First-principles data

| Crystal | Space group | Case | Theory | Result |
|---|---|---|---|---|
| rhombohedral AgCoO2 (silver cobalt oxide) | R-3m, No. 166 | +1.5% shear deformation between [0001] and [11-20] | PBEsol | avg. NN distance rNN 1.949 Å; shortest Ag nearest-neighbour distance 2.116 Å; maximum distance from Ag to its first-shell neighbors 2.116 Å |
| tetragonal La2CoO4 | I4/mmm, No. 139 | (001) biaxial strain, ε∥ = +2%, ε⊥ = 0 | PBEsol | avg. NN distance rNN 2.138 Å; shortest Co nearest-neighbour distance 1.921 Å; maximum distance from Co to its first-shell neighbors 1.921 Å |
| B20 nickel monosilicide | - | uniaxial [111] strain of +3.6%, laterally clamped | PBEsol | avg. NN distance rNN 2.365 Å; shortest Si nearest-neighbour distance 2.353 Å; maximum distance from Si to its first-shell neighbors 2.473 Å |
| trigonal Ge3N4 (germanium(IV) nitride) | P31c, No. 159 | (0001) biaxial strain, ε∥ = -2.4%, ε⊥ = 0 | PBE | avg. NN distance rNN 1.825 Å; shortest N nearest-neighbour distance 1.818 Å; maximum distance from N to its first-shell neighbors 1.844 Å |
| trigonal Zr3W3Al2C4 | P-3m1, No. 164 | keeping the Ti3W3Al2C4 lattice | PBE | avg. NN distance rNN 2.234 Å; average distance from the Zr site to the atoms in its nearest-neighbour shell 2.216 Å |
| MoTe2 (molybdenum ditelluride) | - | two-dimensional crystal, under an in-plane biaxial strain of +2% | LDA | avg. NN distance rNN 2.694 Å; geometric thickness (center to center of the outermost atoms) 3.531 Å; shortest Te nearest-neighbour distance 2.694 Å; maximum distance from Te to its first-shell neighbors 2.694 Å |
| hexagonal RuTaCN | P6_3mc, No. 186 | keeping the RuMoCN lattice | r²SCAN | avg. NN distance rNN 2.058 Å; mean bond length between the Ta site and its 6 nearest neighbours 2.191 Å |
| monoclinic GaAlO3 | Cm, No. 8 | (001) biaxial strain, ε∥ = +1.6%, ε⊥ = 0 | PBE | avg. NN distance rNN 1.857 Å; shortest Ga nearest-neighbour distance 1.849 Å; maximum distance from Ga to its first-shell neighbors 2.141 Å |
| rhombohedral ordered Sn0.5Ge0.5 | R-3m, No. 166 | (0001) biaxial strain, ε∥ = +3%, ε⊥ = 0 | PBEsol | avg. NN distance rNN 2.598 Å; shortest Ge nearest-neighbour distance 2.487 Å; maximum distance from Ge to its first-shell neighbors 2.708 Å |
| Cd2LiGe | F-43m | on the lattice of Mg2LiGe | r²SCAN | avg. NN distance rNN 2.886 Å; mean bond length between the Cd site and its 8 nearest neighbours 2.886 Å |
| orthorhombic FeCoPdRu | Pmmm, No. 47 | keeping the FeCoPdNi lattice | PBEsol | avg. NN distance rNN 2.525 Å; mean bond length between the Ru site and its 12 nearest neighbours 2.554 Å |
| tetragonal GeSc2Se2Te2 | I-4m2, No. 119 | (001) biaxial strain, ε∥ = +1.6%, ε⊥ = 0 | r²SCAN | avg. NN distance rNN 2.804 Å; shortest Te nearest-neighbour distance 2.846 Å; maximum distance from Te to its first-shell neighbors 2.944 Å |
| NaCl-type scandium antimonide | - | keeping the ScBi lattice | PBEsol | avg. NN distance rNN 2.970 Å; mean bond length between the Sb site and its 6 nearest neighbours 2.970 Å |
| monoclinic Li5HfP3 | C2/c, No. 15 | (001) biaxial strain, ε∥ = -2.4%, ε⊥ = 0 | PBE | avg. NN distance rNN 2.497 Å; shortest Li nearest-neighbour distance 2.476 Å; maximum distance from Li to its first-shell neighbors 3.090 Å |
| LaCu5 | P6/mmm | on the lattice of LaCo5 | r²SCAN | avg. NN distance rNN 2.516 Å; average distance from the Cu site to the atoms in its nearest-neighbour shell 2.473 Å |
| monoclinic ordered MoS0.25Se1.75 | Pm, No. 6 | uniaxial [100] strain of +2.4%, laterally clamped | PBE+D3(BJ) | avg. NN distance rNN 2.500 Å; shortest Se nearest-neighbour distance 2.524 Å; maximum distance from Se to its first-shell neighbors 2.553 Å |
| TiSSe | - | two-dimensional crystal, keeping the MoSSe lattice | PBEsol | avg. NN distance rNN 2.421 Å; geometric thickness (center to center of the outermost atoms) 3.212 Å; mean bond length between the Ti site and its 6 nearest neighbours 2.452 Å |
| T′-lanthanum cuprate | - | keeping the La2PdO4 lattice | PBEsol | avg. NN distance rNN 2.225 Å; mean bond length between the Cu site and its 4 nearest neighbours 2.021 Å |
| SnO | - | sheet, +1% biaxial strain in its plane | LDA | avg. NN distance rNN 2.116 Å; geometric thickness (center to center of the outermost atoms) 2.673 Å; shortest O nearest-neighbour distance 2.116 Å; maximum distance from O to its first-shell neighbors 2.159 Å |
| monoclinic Ta2Nb5C7 | C2/m, No. 12 | keeping the Ta2Nb5N7 lattice | PBEsol | avg. NN distance rNN 2.175 Å; mean bond length between the C site and its 6 nearest neighbours 2.191 Å |
| willemite-II Si3N4 | I-43d | +2.25% shear strain between [001] and [110] | PBE | avg. NN distance rNN 1.751 Å; shortest N nearest-neighbour distance 1.748 Å; maximum distance from N to its first-shell neighbors 1.764 Å |
| monoclinic ordered Cd0.25Mg0.5Zn0.25O | Pm, No. 6 | +3.38% shear deformation between [010] and [001] | PBEsol | avg. NN distance rNN 1.989 Å; shortest O nearest-neighbour distance 1.929 Å; maximum distance from O to its first-shell neighbors 2.213 Å |
| Sb2As2Se3Te3 | Pm | +2.4% uniaxial strain along [100], other dimensions held | PBE+D3(BJ) | avg. NN distance rNN 2.674 Å; shortest Te nearest-neighbour distance 2.630 Å; maximum distance from Te to its first-shell neighbors 3.336 Å |
| LaZn2Pt3 | Cmmm | +1.6% uniaxial strain along [010], other dimensions held | PBEsol | avg. NN distance rNN 2.705 Å; shortest Pt nearest-neighbour distance 2.618 Å; maximum distance from Pt to its first-shell neighbors 3.415 Å |
| orthorhombic PbTiO3 (PTO) | Amm2, No. 38 | - | PBE | avg. NN distance rNN 1.986 Å; cell parameter a 3.913 Å; lattice constant b 5.694 Å; length of lattice vector c 5.852 Å; mean bond length between the Ti site and its 6 nearest neighbours 2.030 Å |
| orthorhombic ordered Sn0.5Si0.5O2 | Cmmm, No. 65 | +2.25% shear deformation between [100] and [010] | PBEsol | avg. NN distance rNN 1.839 Å; shortest Sn nearest-neighbour distance 2.020 Å; maximum distance from Sn to its first-shell neighbors 2.080 Å |
| rhombohedral GaNbS4 | R-3m, No. 166 | keeping the InNbS4 lattice | PBEsol | avg. NN distance rNN 2.559 Å; mean bond length between the Ga site and its 6 nearest neighbours 2.751 Å |
| monoclinic Ga6AlN7 | C2/m, No. 12 | (100) biaxial strain, ε∥ = +1%, ε⊥ = 0 | PBE | avg. NN distance rNN 2.106 Å; shortest Ga nearest-neighbour distance 2.115 Å; maximum distance from Ga to its first-shell neighbors 2.185 Å |
| cubic CaMgFeH6 | F-43m, No. 216 | (110) biaxial strain, ε∥ = +1.5%, ε⊥ = 0 | PBEsol | avg. NN distance rNN 1.753 Å; shortest Ca nearest-neighbour distance 2.354 Å; maximum distance from Ca to its first-shell neighbors 2.388 Å |
| SnGeBi4Se8 | - | sheet | PBE | avg. NN distance rNN 2.848 Å; geometric thickness (center to center of the outermost atoms) 10.87 Å; cell parameter a 4.152 Å; lattice constant b 7.185 Å; average distance from the Se site to the atoms in its nearest-neighbour shell 3.014 Å |
| MnFePd3Co3 | P2/m | +4.5% biaxial strain in the (010) plane, other dimensions held | PBEsol | avg. NN distance rNN 2.631 Å; shortest Fe nearest-neighbour distance 2.639 Å; maximum distance from Fe to its first-shell neighbors 2.743 Å |
| tetragonal ordered Ba0.5Ca0.5ZrO3 | P4/mmm, No. 123 | - | LDA | avg. NN distance rNN 2.201 Å; cell parameter a 4.095 Å; length of lattice vector c 8.184 Å; mean bond length between the Zr site and its 6 nearest neighbours 2.047 Å |